[HSE06-D3(BJ)//r²SCAN+rVV10] α-quartz SiO2(10-10) with 7.6 vicinal silanols per nm², etch step (*O)2SiF2 + HF(g) → (*O)SiF3 + *OH (HF breaking the Si-O back bond; once the site has reacted with 1 HF), cell area 1.31 nm² (remark: not checked against measurements): adsorption energy E_ads before reaction (negative = exothermic) = -0.70 eV, reaction energy from separated reactants to product = -0.22 eV, product energy relative to the separated reactants at the best site found = -0.48 eV
[HSE06-D3(BJ)//r²SCAN+rVV10] otherwise H-covered Si(001)-2×1, reaction PH2C(CH3)3(g) → PH2* + C(CH3)3* (dissociative adsorption) at neighbouring atoms of two dimers in one row (bare Si and bare Si), 2.36 nm² cell (remark: not checked against measurements): E_ads before reaction (negative = bound) = -1.78 eV, reaction energy relative to the separated reactants = -2.97 eV